compound, symmetry, system, method, remark, result
Sn4As3, R-3m, (0001) surface, r2SCAN, -, "molecular H2O adsorption energy (DFT, r2SCAN) -0.12 eV"
BaCoSi2, "Cmcm, orthorhombic", -, r2SCAN, -, volume 20.9 Å^3/atom
Zr4GaC2(10-10), "P6_3/mmc, hexagonal", -, r²SCAN+rVV10, -, work function φ 3.27 eV
Mn5Sn3(10-10), "P6_3/mcm, hexagonal", -, RPBE, -, adsorption energy of atomic hydrogen at the GGA-RPBE level -0.12 eV
ordered Sb2Te2.5Se0.5, "P2/m, monoclinic", -, r²SCAN+rVV10, -, E_exf per unit area 20.1 meV/Å^2
CdAlBiTe, R3m, -, HSE06+D3, -, calculated energy band gap 0.88 eV
SrYPd2, "P2_1/m, monoclinic", -, r²SCAN+rVV10, -, magnetization M 0.00 μ_B/atom
HfZrC2, P4/mmm, (110) surface, "RPA, on RPBE's structures", -, RPA adsorption energy of CO -0.81 eV
Rh8Zn5B4, "Cmmm, orthorhombic", -, r2SCAN, -, density ρ 9.78 g/cm3; energy above the lowest-energy combination of other phases 5 meV/atom; cohesive energy (E_coh) 4.92 eV per atom; density of states at the Fermi level 0.23 per eV per atom
Y6MnBi2, "P-62m, hexagonal", "double counting: fixed, kelvin: 600", "r²SCAN+DMFT at 600 K with a fixed double counting, paramagnetic", -, DMFT bandgap E_g in the PM phase 0.0 eV
Sc3GeSe2, "Immm, orthorhombic", -, r²SCAN+rVV10, -, bulk modulus 87 GPa
Zn7ReO8(O2)4, P1, -, HSE06, -, calculated min. direct gap 2.06 eV
Nb4GaB, P4/mcc, (111) surface, r2SCAN, -, work function φ 3.66 eV
YCo2GeC, Cmcm, -, r2SCAN, -, bulk modulus 152 GPa
LiNi3O4, C2/m, -, r²SCAN+U, -, volume 8.8 Å^3/atom
Cu2ZnSnTe3S, "Cm, monoclinic", -, r²SCAN+rVV10, -, density ρ 5.84 g/cm3; energy above the lowest-energy combination of other phases 62 meV/atom; cohesive energy (E_coh) 3.31 eV per atom
CaCu5-type LaCu5, P6/mmm, (0001) surface, the study of adsorption in HSE06+D4 (starting from r²SCAN's structures), -, "H* adsorption energy ΔE_ads (hybrid DFT, HSE06+D4) -0.829 eV"
Mn16Cr7RhO32, "P-1, triclinic", -, HSE06, -, calculated energy band gap 2.64 eV
Zr3O2, R-3c, (10-10) surface, r2SCAN, -, work function φ 3.32 eV
Zr3GeN, Cmcm, -, r2SCAN, -, E_f -1.31 eV per atom
Hg2ZnTe3, Cc, -, r2SCAN, -, volume 32.9 Å^3/atom
CuHg2AlTe4, "I-42m, tetragonal", elements: metals, r2SCAN, -, formation energy E_f of the most favorable swap defect between two different elements 0.08 eV
ordered MgTe0.75Se0.25, "P-4m2, tetragonal", -, r²SCAN+rVV10, -, hydrogenic donor ionization energy E_D 72.4 meV; hydrogenic donor radius 14.0 Å; effective static dielectric constant seen by a point charge 7.2
TiP2, "Pnma, orthorhombic", -, r²SCAN+rVV10, "metallic, and in good metals electrons carry most of the heat", "κ_e at room temperature (Wiedemann–Franz, r2SCAN) 15.00 W/(m·K); Debye-averaged speed of sound 5.29 km/s; highest acoustic velocity v_max over all propagation directions 8.68 km/s; lowest elastic wave velocity along any direction 3.92 km/s; longitudinal acoustic impedance of the polycrystalline aggregate 34.2 MRayl; Cahill's glass limit of the phonon thermal conductivity at room temperature 1.29 W/(m·K)"